a free-standing (110) film of 6 cation layers cut from rutile (P42/mnm) TiO2, 2×1 cell, bare, doped with 1 Hf for Ti per 38 Å² cell, dopants in the middle layers by one-shot HSE06 on r2SCAN+rVV10 orbitals and geometries (remark: not checked against measurements) → solution energy (taking up monoclinic HfO2 and giving off rutile TiO2) 0.504 eV per Hf